Calculations on ordered InSe₀.₆₂₅S₀.₃₇₅ (P3m1, trigonal) with PBE+D3(BJ) yield an enthalpy of formation of -0.53 eV/atom.
Calculations on KGe₃P₃ (Pmc2₁, orthorhombic) with GGA-PBEsol (remark: doubtful: it includes the strain energy of another functional's geometry) yield an enthalpy of formation of -0.20 eV/atom.
With DFT-LDA, we obtain for HgZnSeTe (P3m1, trigonal) (remark: doubtful: it includes the strain energy of another functional's geometry) an enthalpy of formation of -0.32 eV/atom.
With r2SCAN+rVV10, we obtain for NbTaC (P3m1, trigonal) (remark: doubtful: it includes the strain energy of another functional's geometry) an enthalpy of formation of -0.68 eV/atom.
Calculations on WNbS2Se2 (P3m1) with optB88-vdW yield an enthalpy of formation of -0.91 eV/atom.
Calculations on ZrGe₄SiN₈ (R3m, rhombohedral) with PET-OMAD-S (machine-learned potential) yield an enthalpy of formation of -0.46 eV/atom.
Calculations on Hf₃CN₂ (C2/m, monoclinic) (C2/m order with 39% unlike pairs) with AM05 (remark: doubtful: it includes the strain energy of another functional's geometry) yield an enthalpy of formation of -1.73 eV/atom.
Calculations on PtVS₂Se₂ (P3̄m1, trigonal) with revPBE (remark: doubtful: it includes the strain energy of another functional's geometry) yield an enthalpy of formation of -0.39 eV/atom.
Calculations on B₄N₃P (P6̄m2, hexagonal) with PBE+D3(BJ) yield an enthalpy of formation of -0.26 eV/atom.
Calculations on CaCdF4 (R-3m) with GGA-PBE yield an enthalpy of formation of -3.06 eV/atom.
Calculations on Li4H3O3Cl (P21/m) with LAK (remark: doubtful: it includes the strain energy of another functional's geometry) yield an enthalpy of formation of -1.80 eV/atom.
With vdW-DF-C09, we obtain for In₅Ag₉ (P3m1, trigonal) an enthalpy of formation of 0.08 eV/atom.
Calculations on Mg₂GeHfO₆ (Cc, monoclinic) with DFT-LDA (remark: doubtful: it includes the strain energy of another functional's geometry) yield an enthalpy of formation of -2.78 eV/atom.
With MACE-MPA-0 (machine-learned potential), we obtain for ordered ZrS₁.₂₅Se₀.₇₅ (Cm, monoclinic) an enthalpy of formation of -1.43 eV/atom.
With rev-vdW-DF2, we obtain for PbSiCSn (P3m1, trigonal) an enthalpy of formation of 0.46 eV/atom.
With r²SCAN, we obtain for lithium scandium oxide (P4₁2₁2, tetragonal) (remark: doubtful: it includes the strain energy of another functional's geometry) an enthalpy of formation of -3.09 eV/atom.